{"formula": "β-calcium pentafluoroaluminate", "case": "electrons as charge carriers", "xc": "HSE06+SOC", "peak relaxation-time-normalized power factor at 300 K [×10¹⁰ W/(m K² s)]": 3.1, "peak relaxation-time-normalized power factor at 600 K [×10¹⁰ W/(m K² s)]": 8.9, "peak relaxation-time-normalized power factor at 900 K [×10¹⁰ W/(m K² s)]": 17}
{"formula": "BaSr₅S₆", "sg": "C2/m", "case": "hole carriers", "xc": "HSE06+SOC", "peak relaxation-time-normalized power factor at 300 K [×10¹⁰ W/(m K² s)]": 13, "peak relaxation-time-normalized power factor at 600 K [×10¹⁰ W/(m K² s)]": 37, "peak relaxation-time-normalized power factor at 900 K [×10¹⁰ W/(m K² s)]": 54}
{"formula": "Be2SnSiP4", "sg": "I-4", "case": "holes", "xc": "r2SCAN+SOC", "peak relaxation-time-normalized power factor at 300 K [×10¹⁰ W/(m K² s)]": 11, "peak relaxation-time-normalized power factor at 600 K [×10¹⁰ W/(m K² s)]": 38, "peak relaxation-time-normalized power factor at 900 K [×10¹⁰ W/(m K² s)]": 75}
{"formula": "Ag₂ZnSiTe₄", "sg": "I-4", "case": "hole carriers", "xc": "r2SCAN+SOC", "remark": "The undoped crystal's own electrons and holes change the coefficient by 10 μV/K or more up to 10¹⁸ per cm³ at 900 K, and the second set's often at heavier doping and lower temperature too. Those values hang on the gap, and on giving electrons and holes the same relaxation time. r2SCAN usually makes a gap too narrow. HSE06 gives these bands a gap of 1.38 eV", "peak relaxation-time-normalized power factor at 300 K [×10¹⁰ W/(m K² s)]": 6.1, "peak relaxation-time-normalized power factor at 600 K [×10¹⁰ W/(m K² s)]": 21, "peak relaxation-time-normalized power factor at 900 K [×10¹⁰ W/(m K² s)]": 36}
{"formula": "Ca₂PN₃", "sg": "Cmce", "case": "electrons as charge carriers", "xc": "r2SCAN+SOC", "peak thermoelectric power factor per relaxation time at 300 K for a thermopower magnitude of 100 μV/K or more [×10¹⁰ W/(m K² s)]": 6.6}
{"formula": "BaY₆Si₃B₆O₂₄F₂", "sg": "P3m1", "case": "electrons as charge carriers", "xc": "r2SCAN+SOC", "peak relaxation-time-normalized power factor at 300 K [×10¹⁰ W/(m K² s)]": 3.7, "peak relaxation-time-normalized power factor at 600 K [×10¹⁰ W/(m K² s)]": 8.3, "peak relaxation-time-normalized power factor at 900 K [×10¹⁰ W/(m K² s)]": 13}
{"formula": "chalcopyrite cadmium tin arsenide", "case": "electrons as charge carriers", "xc": "HSE06+SOC", "peak relaxation-time-normalized power factor at 300 K [×10¹⁰ W/(m K² s)]": 0.57, "peak relaxation-time-normalized power factor at 600 K [×10¹⁰ W/(m K² s)]": 1.7, "peak relaxation-time-normalized power factor at 900 K [×10¹⁰ W/(m K² s)]": 3.3}
{"formula": "Sr5Ta4O15", "sg": "P-3m1", "case": "electrons", "xc": "r2SCAN+SOC", "peak relaxation-time-normalized power factor at 300 K [×10¹⁰ W/(m K² s)]": 6.0, "peak relaxation-time-normalized power factor at 600 K [×10¹⁰ W/(m K² s)]": 20, "peak relaxation-time-normalized power factor at 900 K [×10¹⁰ W/(m K² s)]": 33}
{"formula": "Na₂AuBi", "sg": "Cmcm", "case": "electrons as charge carriers", "xc": "HSE06+SOC", "peak thermoelectric power factor per relaxation time at 600 K for a thermopower magnitude of 100 μV/K or more [×10¹⁰ W/(m K² s)]": 23, "peak thermoelectric power factor per relaxation time at 900 K for a thermopower magnitude of 100 μV/K or more [×10¹⁰ W/(m K² s)]": 51}
{"formula": "BaMgO₂", "sg": "P4/nmm", "case": "electrons as charge carriers", "xc": "r2SCAN+SOC", "peak relaxation-time-normalized power factor at 300 K [×10¹⁰ W/(m K² s)]": 3.4, "peak relaxation-time-normalized power factor at 600 K [×10¹⁰ W/(m K² s)]": 9.5, "peak relaxation-time-normalized power factor at 900 K [×10¹⁰ W/(m K² s)]": 17}
{"formula": "BaSrGa4O8", "sg": "Imm2", "case": "electrons", "xc": "r2SCAN+SOC", "peak relaxation-time-normalized power factor at 300 K [×10¹⁰ W/(m K² s)]": 2.5, "peak relaxation-time-normalized power factor at 600 K [×10¹⁰ W/(m K² s)]": 7.0, "peak relaxation-time-normalized power factor at 900 K [×10¹⁰ W/(m K² s)]": 13}
{"formula": "ThAl₄C₄", "sg": "I4/m", "case": "hole carriers", "xc": "r2SCAN+SOC", "remark": "The undoped crystal's own electrons and holes change the coefficient by 10 μV/K or more up to 10¹⁹ per cm³ at 300 K, up to 10²⁰ at 600 K and up to 10²⁰ at 900 K, and the second set's often at heavier doping and lower temperature too. Those values, of which some even have their sign reversed, hang on the gap, and on giving electrons and holes the same relaxation time. r2SCAN usually makes a gap too narrow. HSE06 gives these bands a gap of 0.35 eV", "peak relaxation-time-normalized power factor at 300 K [×10¹⁰ W/(m K² s)]": 11, "peak relaxation-time-normalized power factor at 600 K [×10¹⁰ W/(m K² s)]": 34, "peak relaxation-time-normalized power factor at 900 K [×10¹⁰ W/(m K² s)]": 56}